Simulation summary

AuNaTe [P6_3/mmc]; r2SCAN+rVV10; formation energy per atom -0.6 eV per atom